Simulation summary

Within rev-vdW-DF2, the reaction Al(dmap)(CH3)2* → Al(dmap)(CH3)* + CH3* on Al/Ni-terminated NiAl(110) (dmap: 1-dimethylamino-2-propoxide) is found to have a Al-C distance in the transition state (breaking bond) of 2.13 Å, a magnitude of the transition state's imaginary frequency (rigid slab) of 34 cm-1, a net Bader charge on the adsorbate in the transition state of -0.29 e and a zero-point correction to the forward barrier of 0.03 eV.
the reaction Al(CH3)(Cp)* → Al(CH3)* + (Cp)* on Al-terminated θ-CuAl2(001) was studied in rev-vdW-DF2, where its Al-C distance in the transition state (breaking bond) equals 2.89 Å, its magnitude of the transition state's imaginary frequency (rigid slab) equals 17 cm-1 and its zero-point correction to the forward barrier equals 0.00 eV.
Within rev-vdW-DF2, Al(C₂H₅)₂F(ads) → Al(C₂H₅)F(ads) + C₂H₅(ads) on mixed-terminated (Al/Co) CoAl(110) is found to have a Al-C distance in the transition state (breaking bond) of 2.45 Å, a magnitude of the transition state's imaginary frequency (rigid slab) of 72 cm-1, a net Bader charge on the adsorbate in the transition state of -0.07 e and a zero-point correction to the forward barrier of -0.02 eV.